{"formula": "MoOCl3(ads) → MoCl3(ads) + O(ads) on Mo(110) at a NH precoverage of 10.7 nm⁻²", "case": "1.12 nm² cell", "xc": "harmonic transition-state theory on optB88-vdW//rev-vdW-DF2", "remark": "the same calculation in rev-vdW-DF2 missed its lab check on clean surfaces' barriers; the layer rearranges into a higher form than its reference, and a lower one may exist; it may split as it lands; may be too fast, as any rise to the separated fragments isn't counted; further bonds break past the saddle", "log10 k_f(200 °C) in s⁻¹": -0.1, "log10 k_f(300 °C) in s⁻¹": 2.2, "log10 k_f(400 °C) in s⁻¹": 3.7}
{"formula": "surface reaction SiH3Cl(ad) → SiH2Cl(ad) + H(ad) on the Si termination of C54-TiSi2(111) in the presence of 8.8 preadsorbed Br atoms per nm²", "case": "1.36 nm² cell", "xc": "harmonic transition-state theory on optB88-vdW//rev-vdW-DF2", "remark": "the same calculation in rev-vdW-DF2 missed its lab check on clean surfaces' barriers; the surface itself rearranges; the layer rearranges into a lower form than its reference; the layer has a lower arrangement that the search missed; the barrier may be too high, as the path starts above the reactants' lowest state; counts from the reactant's rearranged layer; the top may be too high, as its layer is in a higher form than the reactant's; the search may have missed a lower arrangement of the layer; may include a further rebuilding of the surface; the layer is metastable", "log10 k_f(200 °C) in s⁻¹": -9.7, "log10 k_f(300 °C) in s⁻¹": -6.1, "log10 k_f(400 °C) in s⁻¹": -3.5}
{"formula": "the reaction CH3CH(CH3)OH* → CH3CH(CH2)OH* + H* on Rh(111) precovered with 1.9 (EtCp) per nm²", "case": "1.57 nm² cell", "xc": "harmonic transition-state theory on r2SCAN+rVV10//rev-vdW-DF2", "remark": "the same calculation in rev-vdW-DF2 missed its lab check on clean surfaces' barriers; the slab's lower magnetic state isn't used; may be too fast, as any rise to the separated fragments isn't counted", "log10 k_f(200 °C) in s⁻¹": 6.0, "log10 k_f(300 °C) in s⁻¹": 7.1, "log10 k_f(400 °C) in s⁻¹": 7.9}
{"formula": "the reaction SiH3Cl* → SiH2Cl* + H* on Si-terminated tetragonal WSi2(112) precovered with 9.6 Si per nm²", "case": "1.24 nm² cell", "xc": "harmonic transition-state theory on optB88-vdW//rev-vdW-DF2", "remark": "the same calculation in rev-vdW-DF2 missed its lab check on clean surfaces' barriers; the surface itself rearranges", "log10 k_f(200 °C) in s⁻¹": 5.7, "log10 k_f(300 °C) in s⁻¹": 6.7, "log10 k_f(400 °C) in s⁻¹": 7.5, "log10 k_b (s⁻¹ per site, unit coverages) at 300 °C": 3.5, "log10 of the reaction probability per incident gas molecule at 300 °C": -3.1}
{"formula": "loss of the cyclic CCHCHCHCHCH ligand from adsorbed W(cyclo-CCHCHCHCHCH) to the W(110) surface, leaving W*", "xc": "harmonic transition-state theory on optB88-vdW//rev-vdW-DF2", "remark": "the same calculation in rev-vdW-DF2 missed its lab check on barriers; an adsorbate's ring lies on the surface, and has nearly left its metal", "log10 k_f(200 °C) in s⁻¹": 5.2, "log10 k_f(300 °C) in s⁻¹": 6.6, "log10 k_f(400 °C) in s⁻¹": 7.6}
{"formula": "reaction Ru(CH3)Cp(CO)2* → Ru(CH3)Cp(CO)* + CO* on Ru(0001) precovered with 7.5 CO per nm²", "case": "1.59 nm² cell", "xc": "harmonic transition-state theory on r2SCAN+rVV10//rev-vdW-DF2", "remark": "the same calculation in rev-vdW-DF2 missed its lab check on clean surfaces' barriers; may be too fast, as any rise to the separated fragments isn't counted", "log10 k_f(200 °C) in s⁻¹": 8.7, "log10 k_f(300 °C) in s⁻¹": 9.4, "log10 k_f(400 °C) in s⁻¹": 10.0, "decadic logarithm of the reactive sticking coefficient at 300 °C in the absence of blocking by the layer": 0.0}
{"formula": "reaction TiCl4* → TiCl3* + Cl* on Al-terminated Al3Ti(110) precovered with 3.6 CH3CH(CH2)CH3 per nm²", "case": "1.4 nm² cell", "xc": "harmonic transition-state theory on r2SCAN+rVV10//rev-vdW-DF2", "remark": "the same calculation in rev-vdW-DF2 missed its lab check on clean surfaces' barriers; the layer rearranges into a higher form than its reference, and a lower one may exist; getting through the layer probably has a higher barrier; may be too fast, as any rise to the separated fragments isn't counted", "log10 k_f(200 °C) in s⁻¹": 2.8, "log10 k_f(300 °C) in s⁻¹": 4.0, "log10 k_f(400 °C) in s⁻¹": 5.0, "decadic logarithm of the reactive sticking coefficient at 300 °C in the absence of blocking by the layer": -6.8}
{"formula": "reaction Ni(acac)* → Ni(CH3C(O)CHC(CH2)O)* + H* on Si-terminated NiSi2(111)", "case": "acac: acetylacetonate", "xc": "harmonic transition-state theory on optB88-vdW//rev-vdW-DF2", "remark": "the same calculation in rev-vdW-DF2 missed its lab check on barriers; the barrier may be too low, as DFT didn't follow the whole path", "log10 k_f(200 °C) in s⁻¹": 5.4, "log10 k_f(300 °C) in s⁻¹": 6.8, "log10 k_f(400 °C) in s⁻¹": 7.7, "log10 k_b (s⁻¹ per site, unit coverages) at 300 °C": 5.6}
{"formula": "reaction Si3H8* → SiH3SiH2SiH2* + H* on Si-terminated Mo3Si(110) precovered with 3.0 CO per nm²", "case": "1.35 nm² cell", "xc": "harmonic transition-state theory on rev-vdW-DF2", "remark": "this method missed its lab check on clean surfaces' barriers; it may split as it lands", "log10 k_f(200 °C) in s⁻¹": 11.2, "log10 k_f(300 °C) in s⁻¹": 11.6, "log10 k_f(400 °C) in s⁻¹": 11.9}
{"formula": "splitting of Ni(PF3)4* into Ni(PF3)3* and PF3* on the Ni2Al3(10-11) surface with aluminum as the outermost layer", "xc": "harmonic transition-state theory on rev-vdW-DF2", "remark": "this method missed its lab check on barriers; only an estimate, as no saddle converged", "log10 k_f(200 °C) in s⁻¹": 5.4, "log10 k_f(300 °C) in s⁻¹": 6.7, "log10 k_f(400 °C) in s⁻¹": 7.6, "log10 of the reaction probability per incident gas molecule at 300 °C": -6.2}
{"formula": "surface reaction HCHO* → CH2* + O* over Ir(111) at a Me-amd coverage of 2.5 per nm²", "case": "1.61 nm² cell, Me-amd: N,N'-dimethylacetamidinate", "xc": "harmonic transition-state theory on rev-vdW-DF2", "remark": "this method missed its lab check on clean surfaces' barriers", "log10 k_f(200 °C) in s⁻¹": 1.8, "log10 k_f(300 °C) in s⁻¹": 3.8, "log10 k_f(400 °C) in s⁻¹": 5.2, "log10 k_b (s⁻¹ per site, unit coverages) at 300 °C": 3.1}
{"formula": "the reaction CH2CCH2O* → CHCCH2O* + H* on Co(0001)", "xc": "harmonic transition-state theory on rev-vdW-DF2", "remark": "this method missed its lab check on barriers", "log10 k_f(200 °C) in s⁻¹": 11.4, "log10 k_f(300 °C) in s⁻¹": 11.7, "log10 k_f(400 °C) in s⁻¹": 11.8, "log10 k_b (s⁻¹ per site, unit coverages) at 300 °C": 5.4}